DFT results

monoclinic As2Sb (C2/m, monoclinic) / r2SCAN+rVV10 / unscreened Drude ħω_p 3.31 eV / minimum Drude plasma frequency over polarization directions 0.73 eV / lowest bulk plasmon energy 16.72 eV / solar absorptance αs (opaque) 55 % / light transmittance τv of a 10 nm layer 35 % / hyperbolic bandwidth 0.93 eV
triclinic Cr2Mo4V5 (P-1, triclinic) / r²SCAN / largest spin magnetic moment in an atom-centered sphere 1.90 μB
triclinic Cu3O14P4 (P-1, triclinic) / r2SCAN shifted to the HSE06 gap / refractive index at 589 nm nearly normal to the ab plane 0.34 / n(589 nm) at 15° from the b axis 2.37 / n(589 nm) at 34° from the a axis 2.55
tetragonal Mg2Pd9Y (P4/mmm, tetragonal) / r²SCAN / ħω_p 4.33 eV / √⟨v_F²⟩ 3.50 ×10⁵ m/s / product of resistivity and mean free path 11.5 ×10⁻¹⁶ Ω m² / smallest intraband plasma frequency 4.00 eV / Drude plasma energy (maximum over directions) 4.48 eV / figure of merit ρλ along the optimal transport axis 11.0 ×10⁻¹⁶ Ω m²
Na2LiPaS4 (P2/m) / r²SCAN / formation energy per atom -1.67 eV per atom
orthorhombic AcO2PU (Cmcm, orthorhombic) / r²SCAN / electron effective mass me* along the a direction 0.25 m0 / c-axis electron effective mass 0.92 m0
monoclinic Au2LaRh (C2/c, monoclinic) / r²SCAN / ρλ product along the least favorable axis 29.3 ×10⁻¹⁶ Ω m²
SrWMnP2 (I-4m2) / r²SCAN / DOS(EF) 0.54 per eV per atom
orthorhombic SSe2Y3 (Immm, orthorhombic) / r²SCAN / light transmittance τv of a 10 nm layer 70 % / hyperbolic bandwidth 0.00 eV / mean interband ε″ (800–2500 nm) 19
Ta2MnPt9 (P4/mmm) / r²SCAN (remark: metallic, and in good metals electrons carry most of the heat) / bulk/shear modulus ratio 2.25 / longitudinal sound velocity 4.56 km/s / transverse speed of sound 2.41 km/s / Debye-averaged speed of sound 2.69 km/s / Debye temperature 322 K / minimum lattice thermal conductivity 0.84 W/m-K
Ba3Co4Ga4 (I-42m) / r²SCAN / formation energy per atom -0.11 eV per atom
cubic CrGaNb6 (Pm-3, cubic) / r²SCAN / ħω_p 3.21 eV / √⟨v_F²⟩ 3.34 ×10⁵ m/s / product of resistivity and mean free path 18.0 ×10⁻¹⁶ Ω m² / spin polarization of the current 20 %
Sr3Ti5O12 (C2/c) / r2SCAN+U / V/N 13.4 Å^3/atom
orthorhombic IrNiS4V (Imma, orthorhombic) / r²SCAN / principal EFG component Vzz at the Ni site 4.23 ×10²¹ V/m² / EFG asymmetry (Ni) 0.37 / unsigned quadrupole coupling constant (QCC) of Ni 16.6 MHz / highest Ni NQR frequency 8.48 MHz / principal EFG component Vzz at the V site -2.99 ×10²¹ V/m² / EFG asymmetry (V) 1
Nb2Ni3Al (P63/mmc) / r²SCAN / ρλ product along the least favorable axis 12.8 ×10⁻¹⁶ Ω m² / spin polarization of the current 13 %
Y3Ag4SnS8 (R-3m) / r²SCAN / reflectivity (450 nm) 25 % / reflectivity (550 nm) 22 % / reflectivity (633 nm) 27 % / reflectivity (650 nm) 27 %